[BEEF-vdW] CaLa₂RuO₆ in P2₁/c, monoclinic, neutral interstitial lanthanum, simulation box of 40 atoms: M_tot per cell = 5 μ_B, maximum local spin moment = 1.421 μ_B
[r2SCAN] BaMoO₄ in C2/c, monoclinic, calcium-for-molybdenum substitution, 1-in-4 replacement: M_tot per cell = 4 μ_B, maximum local spin moment = 0.743 μ_B
[PBEsol] YBiO₃ in R3c, rhombohedral, silicon-for-bismuth substitution, 1-in-6 replacement: M_tot per cell = 1 μ_B, maximum local spin moment = 0.291 μ_B
[PBEsol+SOC] Na₂TlInS₄ in P2/m, monoclinic, neutral thallium monovacancy, simulation box of 32 atoms: M_tot per cell = 2.994 μ_B, maximum local spin moment = 0.226 μ_B, magnitude of the largest atomic orbital magnetic moment = 0.008 μ_B
[vdW-DF2] KCuS in Pnma, orthorhombic, lead-for-copper substitution, 1-in-8 replacement: M_tot per cell = 0.998 μ_B, maximum local spin moment = 0.206 μ_B
[r2SCAN] La₂STe₂ in Cmc2₁, orthorhombic, antimony-for-tellurium substitution (10-fold site), 1-in-12 replacement: M_tot per cell = 1 μ_B, maximum local spin moment = 0.459 μ_B
[GAM] Cu₂Ti₃O₈ in C2/m, monoclinic, neutral interstitial lithium, simulation box of 26 atoms (remark: not the ground state): M_tot per cell = 3 μ_B, maximum local spin moment = 0.439 μ_B
[PBEsol] post-perovskite MgGeO₃ in Cmcm, orthorhombic, manganese-for-magnesium substitution, 1-in-6 replacement: M_tot per cell = 5 μ_B, maximum local spin moment = 4.420 μ_B
[PBEsol+SOC] CoAl₂S₄ in I4₁/amd, tetragonal, germanium-for-aluminum substitution, 1-in-8 replacement (remark: not the ground state): M_tot per cell = 10.99 μ_B, maximum local spin moment = 2.154 μ_B, magnitude of the largest atomic orbital magnetic moment = 0.180 μ_B
[optPBE-vdW] BaLa₂O₄ in Cmcm, orthorhombic, phosphorus-for-oxygen substitution (next to 2 Ba and 2 La), with 12.5% phosphorus (remark: doubtful): M_tot per cell = 0.143 μ_B, maximum local spin moment = 0.050 μ_B
[PBEsol] wolframite-type ScNbO₄ in P2/c, monoclinic, tin-for-niobium substitution, 1-in-8 replacement: M_tot per cell = 0.999 μ_B, maximum local spin moment = 0.128 μ_B
[r2SCAN+D3(BJ)-ATM] CsOsNO₃ in Pnma, orthorhombic, phosphorus-for-oxygen substitution (3-fold site), 1-in-12 replacement: M_tot per cell = 1 μ_B, maximum local spin moment = 0.412 μ_B